## Ir(111) surface with a 1/4 ML (2×2) oxygen overlayer in fcc hollow sites, F atom (bonded to Ir of the surface; F-surface Ir 1.94 Å) of reacted NF3 (split into NO (with O from the slab, with no bond to the surface) and 3 × F (on Ir)), coverage 0.98 per nm²
r2SCAN+rVV10 results
remark: other products may be lower
vertical offset Δz from the highest non-H atom of the pre-adsorption surface: 0.7 Å

## clean (110) surface of molybdenum, F atom (bonded to C, and to Mo of the surface; F-C 1.54 Å, F-surface Mo 2.28 Å) of intact adsorbed hexafluorobutadiene, coverage 0.89 per nm²
r2SCAN+rVV10 results
remark: at best metastable, as a reacted form is lower
vertical offset Δz from the highest non-H atom of the pre-adsorption surface: 2.2 Å